Calculated properties

Li₂Fe₄OF₈ [Cc] by PBE+U → atomic volume 11.9 Å^3/atom
In₃AlN₄ [R3m] by GGA-PBE → atomic volume 14.9 Å^3/atom
CoCuC₂ [Amm2] by r²SCAN → total magnetic moment per atom 0.43 Bohr magnetons per atom
InBAs₂ [P-4m2], +3% biaxial strain in the (001) plane by PET-OMAD-S (machine-learned potential) → lowest zone-center optical phonon frequency (negative if imaginary) 81.18 cm-1
Au₂CuAl [P-6m2], at 4 GPa by rev-vdW-DF2 (remark: doubtful) → density of states within about 0.2 eV of the Fermi energy 0.230 states/eV per atom
Hf₂Ti₃SiCN₃ [Imm2], at 6 GPa by LDA → density of states within about 0.2 eV of the Fermi energy 0.397 states/eV per atom
SiSn [C2/c], +1% biaxial strain in the (001) plane by GFN1-xTB (tight binding) → atomic volume 26.9 Å^3/atom
B1 lithium chloride, +2% biaxial strain in the (001) plane by GGA-PBE → conduction-band effective mass 0.46 m₀
rock-salt columbium carbide by PET-OMat-S (machine-learned potential) (remark: without LO-TO splitting) → top zone-centre optical mode 476 cm-1 [observed: zone-centre TO phonon = 17 THz (zone-centre optical mode, TO and LO not distinguished)]
Hf2TiO6 [Immm], on the lattice of Hf2ZrO6 by GGA-PBEsol → nearest-neighbor distance averaged over all atoms 2.156 Å, mean distance between the titanium site and the 8 closest atoms 2.151 Å
AsTaF8 [Cmmm] by PET-MAD-S 1.6+D3(BJ) (machine-learned potential) → atomic volume 14.1 Å^3/atom
Hg₂AsCl [P3m1] by LAK → atomic volume 32.6 Å^3/atom
In₂GaAl₂P₅ [Cm], +0.75% biaxial strain in the (100) plane by GFN1-xTB (tight binding) → strain energy 1.027 meV atom⁻¹, average in-plane normal stress (+ tensile, − compressive) 0.926 GPa
AgCu4Al5 [C2/m], +2.4% uniaxial strain along [010] by PBE+D3(BJ) → atomic volume 14.5 Å^3/atom
Sn₃C [P3m1] by RPBE → ΔHf 0.56 eV per atom
PbGeP2 [P3m1] by PET-OMat-S+D3(BJ) (machine-learned potential) → lowest zone-center optical phonon frequency (negative if imaginary) 38.10 cm-1
W₂MoO₉ [Cmmm], +1% biaxial strain in the (001) plane by GGA-PBE → atomic volume 15.6 Å^3/atom
HfSnO₄ [P4/mmm], at 12 GPa by r²SCAN → lattice constant a 3.526 Å, length of lattice vector c 4.988 Å, crystallographic density Dx 9.670 g/cm³, nearest-neighbor distance averaged over all atoms 2.159 Å, minimum distance from Hf to its nearest neighbors 2.158 Å, distance from hafnium to the furthest atom in its first coordination sphere 2.158 Å
Ga₃PAs₂ [Imm2] by B3LYP → computed direct band gap 2.003 eV
SiGe₅N₈ [Pm], +1.5% uniaxial strain along [001], other dimensions held by r²SCAN → strain energy 2.576 meV atom⁻¹, axial stress under uniaxial loading (tensile positive) 4.984 GPa
LaBiAl2O6 [I-42m] by HSE → computed bandgap energy 3.73 eV
WRuCuAl [Pmmm], at 2.5 GPa by WC → density of states within about 0.2 eV of the Fermi energy 0.471 states/eV per atom, average vF 5.124 10⁵ m/s
In₃P₂As [I-4m2], +0.8% biaxial strain in the (100) plane by GGA-PBEsol → atomic volume 26.6 Å^3/atom
quartz-type gallium(III) phosphate, -0.5% uniaxial strain along [11-20] by GGA-PBE (remark: doubtful) → mh* (harmonic average over directions) 6.872 m₀